formula; space group; system; method; remark; result
trigonal TaSnTe4; P3m1; -; PBE+D3(BJ); -; near-Fermi-level density of states (DOS, window half-width ≈ 0.2 eV) 0.766 states/eV per atom
cubic AlCNi3; Pm-3m; (001) biaxial strain, ε = -1.5%; DFT-LDA; -; "near-Fermi-level density of states (DOS, window half-width ≈ 0.2 eV) 0.382 states/eV per atom; strain energy 7.599 meV/atom; average of the two in-plane principal stresses (tension taken as positive) -8.362 GPa"
MoReSe4; -; sheet, -0.8% uniaxial strain in its plane, at right angles to a shortest lattice vector; DFT (PBE); -; "near-Fermi-level density of states (DOS, window half-width ≈ 0.2 eV) 0.477 states/eV per atom; strain energy 0.615 meV/atom; uniaxial stress (tension positive) -0.628 N/m"
orthorhombic TiNbSi2; Immm; -; DFT (PBEsol); -; "near-Fermi-level density of states (DOS, window half-width ≈ 0.2 eV) 0.489 states/eV per atom; average Fermi velocity 5.252 10⁵ m/s"
Sb2GaP3; P-6m2; -; DFT (PBEsol); -; near-Fermi-level density of states (DOS, window half-width ≈ 0.2 eV) 0.371 states/eV per atom
cubic VFeCoGe; F-43m; -2.25% uniaxial deformation along [111]; DFT (PBE); -; "near-Fermi-level density of states (DOS, window half-width ≈ 0.2 eV) 0.501 states/eV per atom; average Fermi velocity 1.927 10⁵ m/s; spin polarization near E_F 83.33 %; largest on-site spin moment 1.076 μ_B; strain energy 5.909 meV/atom; σ_uniaxial (tensile > 0) -7.026 GPa"
orthorhombic CaZrGa2Pb2; Amm2; -; DFT (PBEsol); -; near-Fermi-level density of states (DOS, window half-width ≈ 0.2 eV) 0.552 states/eV per atom
tetragonal CrMn2GaN; P4/mmm; -; DFT (PBE); -; "near-Fermi-level density of states (DOS, window half-width ≈ 0.2 eV) 0.778 states/eV per atom; spin polarization near E_F -13.07 %; largest on-site spin moment 1.908 μ_B"
orthorhombic WCrSi4; Cmmm; (001) biaxial strain, ε = -1.6%; r2SCAN meta-GGA; -; near-Fermi-level density of states (DOS, window half-width ≈ 0.2 eV) 0.074 states/eV per atom
rhombohedral TlFeO3; R-3c; biaxially strained by -3% in the (10-10) plane, cell otherwise fixed; DFT (PBE); -; "near-Fermi-level density of states (DOS, window half-width ≈ 0.2 eV) 0.518 states/eV per atom; spin polarization near E_F -44.69 %; largest on-site spin moment 2.447 μ_B; average of the two in-plane principal stresses (tension taken as positive) -10.49 GPa"
rock-salt ScN; Fm-3m; -; PW91; -; near-Fermi-level density of states (DOS, window half-width ≈ 0.2 eV) 0.020 states/eV per atom
orthorhombic HfTa2NbSi4; Pmm2; -; DFT (PBE); -; near-Fermi-level density of states (DOS, window half-width ≈ 0.2 eV) 0.464 states/eV per atom
orthorhombic ZnGa2As2; Cmmm; -; PBE+D3; doubtful: the k-mesh, or the interpolation on it, may be too coarse; near-Fermi-level density of states (DOS, window half-width ≈ 0.2 eV) 0.386 states/eV per atom
tetragonal ZrNbO4; P-4m2; (001) biaxial strain, ε = +1.5%; DFT (PBEsol); doubtful: the average over energy may be far from the value at the Fermi level itself, and can even change the other way; near-Fermi-level density of states (DOS, window half-width ≈ 0.2 eV) 0.637 states/eV per atom
rock-salt ScSb; -; -; revPBE; -; "near-Fermi-level density of states (DOS, window half-width ≈ 0.2 eV) 0.178 states/eV per atom; average Fermi velocity 6.450 10⁵ m/s; Voigt–Reuss–Hill shear modulus 34.24 GPa; Young's modulus (Voigt–Reuss–Hill average) 87.01 GPa; elastic constant C11 143.6 GPa; elastic constant C12 22.95 GPa"
tetragonal Zr2Cd; I4/mmm; -; r2SCAN meta-GGA; -; near-Fermi-level density of states (DOS, window half-width ≈ 0.2 eV) 0.850 states/eV per atom